Simulation summary

With r2SCAN meta-GGA, we obtain for a neutral Ge antisite on the Si site (Ge_Si) (site 2 of 5) in GeMoSi₇W₃ in Imm2 (36 atoms/cell) a density of states within about 0.4 eV of the Fermi level of 0.111 states/eV per atom.